| Compound | System | Method | Remark | E_onset (O K-edge, σ = 0.25 Mb) [eV] | E_centroid (O K-edge XAS, 528–548 eV) [eV] | O K-edge NEXAFS peak position (1st of 2) [eV] | hν at the 2nd of 2 O K-edge absorption maxima [eV] |
|---|---|---|---|---|---|---|---|
| InGaZnO4 in the amorphous phase | O atom (neighbours Ga at 1.89 Å (which has 4 O), In at 2.12 Å (6 O), Zn at 2.17 Å (4 O), In at 2.19 Å (5 O); 2.78 Å from the defect) at an O vacancy (charge 0; the missing O was bonded to 1 In, 1 Ga and 2 Zn; nearest metals In at 1.7 Å, Zn at 1.9 Å, Zn at 2.1 Å, Ga at 2.6 Å and In at 3.3 Å), broadened by 1 eV, energy scale aligned to the experimental peak of ZnO | LAK with a full core hole on r2SCAN geometries | such values missed their lab check; a learned potential made the glass | 532.00 | 538.50 | 533.8 | 538.8 |